formula; system; functional; remark; net areal density of Ir atoms added per cycle at 100 °C [atoms/nm²]; net areal density of Ir atoms added per cycle at 200 °C [atoms/nm²]; net areal density of Ir atoms added per cycle at 300 °C [atoms/nm²]; net areal density of Ir atoms added per cycle at 400 °C [atoms/nm²]
thermal ALD of Ir on Ir(111) using Ir(acac)3 and CH3OH; doses: 10 Pa for 2 s then 100 Pa for 10 s, with 5 s purges, acac: acetylacetonate; a mean-field microkinetic model on optB88-vdW//rev-vdW-DF2 (worse than guessing on published processes); "this model missed its lab check; the model has no sink for the precursor's carbon, so any that stays limits growth; no growth of Ir, with solid C favoured; that may be false, as this functional puts deposition too far uphill"; 0.00; 0.00; 0.00; 0.00